First-principles data

a-InGaZnO (In:Ga:Zn = 2:1:2), O atom (neighbours Ga at 1.84 Å (which has 4 O), Ga at 1.90 Å (3 O), In at 2.10 Å (5 O); 2.87 Å from the defect) at an O vacancy holding one H (charge -1; as H on metal; the missing O was bonded to 2 Ga and 1 Zn; nearest metals Zn at 1.7 Å, Ga at 1.8 Å, Ga at 2.6 Å, Zn at 2.9 Å and In at 3.2 Å) / LAK ΔSCF on r2SCAN geometries (remark: not checked against measurements; a learned potential made the glass; it may ionize in a larger cell; metals trap two of the electrons, and in HSE06 such forms are almost never as stable as charge +1; includes a lasting rearrangement of the glass; without the cell's charged background, about 0.2 eV higher per unit of positive charge) / O 1s core-level binding energy shift relative to the O average in the defect-free film: 0.11 eV
W (110), bare, reaction Ru(tmm)(CO)3 → C7H5O3Ru* + H* (by C-H scission; Ru(tmm)(CO)3 = tricarbonyl(trimethylenemethane)ruthenium) at a full inhibitor layer of trimethoxy(propyl)silane (bound by Si(nPr)(OMe)3 → SiC5H13O2* + CH2O* + ½ H2; 2.0 per nm²), 1.48 nm² cell, gas at 10 Pa / transition-state theory on rev-vdW-DF2//r2SCAN+rVV10 (remark: not checked against measurements; an unconfirmed saddle; the inhibitors move aside, over an unknown barrier; with estimated vibrations) / Arrhenius activation energy Ea with the adsorbed state as initial state, T = 250 °C: 1.66 eV / lg(k/s⁻¹) for the reaction starting from the adsorbed state, 250 °C: -5.7 / lg(k_rev/s⁻¹), T = 250 °C: 3.5 / log10 of the reactive sticking probability at 250 °C: -18.8
one manganese atom on an unsupported 1T-PtS2 monolayer with two sulfur vacancies, one on each side, at the closest possible distance / HSE06+rVV10 on r2SCAN+rVV10 geometries (remark: not checked against measurements; the empty opening is metastable; a trap on the path costs more to leave; leaving the opening costs more) / cross-layer diffusion barrier starting at the landing site: 1.40 eV
amorphous In-Ga-Zn oxide (In:Ga:Zn = 4:1:1), O atom (neighbours Ga at 1.90 Å (which has 4 O), In at 2.23 Å (5 O), In at 2.26 Å (6 O), In at 2.28 Å (6 O); 3.59 Å from the defect) at an O vacancy holding one H (charge -1; as H on metal; the missing O was bonded to 1 In and 2 Ga; nearest metals Zn at 1.7 Å, In at 1.8 Å, In at 2.3 Å, In at 2.4 Å and Ga at 3.5 Å) / HSE06 ΔSCF on r2SCAN geometries (remark: not checked against measurements; a learned potential made the glass; metals trap two of the electrons, and in HSE06 such forms are almost never as stable as charge +1; without the cell's charged background, about 0.2 eV higher per unit of positive charge) / O 1s core-level binding energy shift relative to the O average in the defect-free film: -0.25 eV
α-Al2O3 (#167), H_{i}-Mg_{Al}, charge +2, C1 symmetry, local vibrational mode: the 2nd highest of 3, a bend or wag of H across its bond to O / r2SCAN / ω_harm: 1263 cm^-1 / harmonic LVM frequency ω after D-for-H substitution at the defect: 926 cm^-1 / harmonic frequency ω with an O atom 1.00 Å away from the defect's H labeled as ¹⁸O instead of ¹⁶O: 1260 cm^-1
Si(100)-(2×1), with one H on each dimer atom, F atom (in C4F5; bonded to C; F-C 1.31 Å; one of 4 alike) of reacted hexafluorobutadiene (split into C4F5 (on Si) and F (on Si)), coverage 0.85 per nm² / PBEsol ΔSCF on r2SCAN+rVV10 geometries (remark: its lab check passed, but had no case like this; other products may be lower) / F 1s core ionization energy (relative to the vacuum level of the surface with no adsorbate, calibrated using one experimental peak): 692.84 eV
gaseous Co(acac)(C2H4)2, acac: acetylacetonato / ωB97M(2)//PBE0-D3(BJ) (remark: a ground state's spin is unsure) / singlet-state energy minus triplet-state energy: -69.8 kJ mol⁻¹
amorphous In-Zn oxide (In:Zn = 1:3), In atom (neighbours O at 2.09, 2.12, 2.13, 2.14 and 2.15 Å; nearest metal Zn at 2.96 Å), defect-free, quenched sample 4 / LAK ΔSCF on r2SCAN geometries (remark: not checked against measurements; a learned potential made the glass) / In 3d core-level binding energy shift relative to the In average in the defect-free film: -0.29 eV